(131) La3CSb surface in Cmcm by DFT (r2SCAN) => workfunction 2.52 eV
CaMnO3 in Pnma by r²SCAN with independent particles and HSE06's gap, at long wavelengths => independent-particle birefringence Δn in the long-wavelength limit 0.014, static refractive index in the independent-particle approximation 2.59
La2AlSi3 in Imm2 by DFT (r2SCAN) => V/N 22.4 Å³ per atom
GaSn2Bi in R3m by r²SCAN+rVV10 => shear modulus 23 GPa, elastic modulus 59 GPa
D03 Ta3W in Fm-3m by the Boltzmann equation for a metal (on r²SCAN's electron-phonon coupling, with PBEsol's spin-orbit correction) => electron MFP at 300 K (r²SCAN, incl. SOC correction if any) 5.2 nm, intrinsic (phonon-limited) resistivity ρ at 300 K 10.91 μΩ-cm, electrical resistivity of a square nanowire 8 nm wide at 300 K (r2SCAN, with any SOC correction) 17.2 μΩ-cm, electron transport relaxation time τ_tr at 300 K (Drude model, r2SCAN, incl. any SOC correction) 6.7 fs, resistivity anisotropy ρ_max/ρ_min (r2SCAN, with any spin-orbit correction) 1.00, electrical resistivity due to phonon scattering at 300 K in the direction of highest conductivity (r²SCAN plus any spin-orbit coupling correction) 10.91 μΩ-cm
(213) RbTl2Sn2 surface in I4/mmm by r²SCAN+rVV10 => surface energy γ 0.50 J/m2
Zr2MoIn in Fm-3m by DFT (r2SCAN) => net spin moment 0.00 μB per atom
Ca2AlF7 in Pnma by r²SCAN+rVV10 => density 3.16 g/cm3, formation energy ΔE_cp relative to the most competing phases 5 meV/atom, cohesion energy 5.57 eV atom⁻¹
KBaZn4As4 in P4/mmm by r²SCAN+rVV10 => shear modulus 17 GPa, elastic modulus 45 GPa
SnTaO3 in C2 by DFT (r2SCAN) => bulk elastic modulus 72 GPa
(11-20) MnCo3Ge2 surface in P-3m1 by DFT (r2SCAN) => surface energy γ 1.66 J/m2
L12 ScIn3 by r²SCAN+rVV10 => shear modulus 25 GPa, elastic modulus 68 GPa
Ti4Ni4Si7 in I4/mmm by DFT (r2SCAN) => net spin moment 0.00 μB per atom
pyrochlore Y2Hf2O7 in Fd-3m by strained cells' levels (r²SCAN, without spin-orbit coupling) => electron DP constant 4.2 eV
CuInTeS in I212121 by Boltzmann equation in r²SCAN+rVV10 => proportion of κ_lat due to interband phonon tunnelling at 300 K (r2SCAN with vdW interactions) 1.45 %, r2SCAN Boltzmann-transport lattice thermal conductivity anisotropy (highest/lowest direction) at 300 K 1.33, 300 K lattice thermal conductivity (LTC) in the lowest-κ direction from r2SCAN Boltzmann transport calculations 4.57 W/(m·K), mode-averaged phonon linewidth normalized by frequency at 300 K in r2SCAN with van der Waals corrections 1.9 %, κ_l,avg (300 K, phonon BTE, r2SCAN) 5.48 W/(m·K)
(10-10) Cu5In surface in P-62m by DFT (r2SCAN) => surface energy γ 1.38 J/m2
Ca10Bi4O3 in I4/mmm by r²SCAN+rVV10 => enthalpy of formation -1.75 eV atom⁻¹
zinc-blende ZnSe, temperature: 300 by hybrid DFT (HSE06) => largest principal value of the lattice thermal conductivity tensor at 300 K (HSE06, phonon BTE) 19.22 W/(m·K), mean phonon thermal conductivity κ_ph at 300 K for isotopically pure material (Boltzmann transport, HSE06) 20.42 W/(m·K), four-phonon scattering fraction for heat-carrying phonons at 300 K (BTE, HSE06) 16.0 %, phonon mean-free-path at a normalised accumulated thermal conductivity of 0.5 at 300 K (Peierls–Boltzmann equation, HSE06) 102.7 nm, lattice thermal conductivity κ_a at 300 K (Boltzmann transport, HSE06 hybrid functional) 19.22 W/(m·K), bb component of the lattice thermal conductivity tensor at 300 K (BTE with HSE06 force constants) 19.22 W/(m·K); vs experiment: thermal conductivity = 18 W/(m K) (cubic, single crystal)
Ni14GaSi in P4/mmm by DFT (r2SCAN) => enthalpy of formation -0.15 eV atom⁻¹
Ba2TiS4 in Pnma by r²SCAN+rVV10 => enthalpy of formation -2.14 eV atom⁻¹
LiMg2InTe4 in I-42m, (102) surface by r²SCAN+rVV10 => ionization potential (IP) 5.67 eV
Ca4Bi2O in I4/mmm by Meep, on r²SCAN+rVV10 with the gap of HSE06 => WGP extinction ratio at 193 nm 14.7 dB, wire grid polarizer transmission (193 nm) 27 %
(010) Sc6Fe2Tl surface in Immm by DFT (r2SCAN) => workfunction 2.95 eV
Sm2MnRhO6 in P21/c by DFT (r2SCAN) (remark: 4f moments left out) => net spin moment 0.00 μB per atom
LaYO2(O2) in P21/m, temperature: 300, mass of: O, mass: 64.0 by Boltzmann equation in r²SCAN, with O's mass set to 64 => share of κ_lat due to interband phonon tunnelling at 300 K (r2SCAN, Boltzmann equation, mass substitution on one element) 7.00 %, four-phonon scattering fraction for heat-carrying modes at 300 K from the Boltzmann transport equation with r2SCAN and an altered atomic mass for one element 7.8 %, phonon MFP at 50% κ_L accumulation at 300 K from the r2SCAN BTE with the atomic mass of one element modified 14.4 nm, r2SCAN phonon thermal conductivity in the a direction at 300 K from Boltzmann transport theory with one element's mass artificially altered 4.95 W/(m·K), r2SCAN lattice thermal conductivity κ_lat in the b direction at 300 K from the Boltzmann transport equation with one element's mass altered 5.22 W/(m·K), c-axis lattice thermal conductivity at 300 K from the Boltzmann transport equation in r2SCAN with the atomic mass of one element altered 4.04 W/(m·K)
ScInS3 in Cmc21 by a fit to the RPA's screening (on r²SCAN's bands) => inverse screening length 1.25 Å⁻¹
La4Sb2O9 in P1 by r²SCANh => optical permittivity ε_opt 3.63, frequency of the lowest Γ-point optical mode 48 cm-1, highest zone-centre phonon wavenumber with the longitudinal-optical (LO) correction 709 cm-1
Ti8C3N4 in P4332 by r²SCAN+rVV10 => net spin moment 0.00 μB per atom
Gd3WO6(BO3) in P63 by hybrid DFT (HSE06) => calculated E_g^dir 4.90 eV, calculated band gap with SOC 4.78 eV
CaAl2P2 in P63/mmc by PBEsol, with HSE06's band energies => weighted electron mobility μ(m*_DOS/m_e)^(3/2) 240 cm2/V·s, product of the hole mobility and the 3/2 power of the relative DOS effective mass 81 cm2/V·s, basal-plane hole mobility (tetragonal, trigonal or hexagonal crystal) 200 cm2/V·s, c-axis electron mobility (tetragonal, trigonal or hexagonal) 28 cm2/V·s, ambipolar carrier mobility 213.5 cm2/V·s
ordered CuIn0.5Al0.5SeS in P1 by r²SCAN+rVV10 => enthalpy of formation -0.71 eV atom⁻¹
Pd5InTe in P4/mmm by DFT (r2SCAN) => 300 K resistivity of 8-nm-wide square nanowires calculated with the r²SCAN functional 42.2 μΩ-cm